{"compound": "TiZrSn2O6", "space_group": "Fm-3m", "method": "DFT-LDA", "electron effective mass m* [mₑ]": 0.23}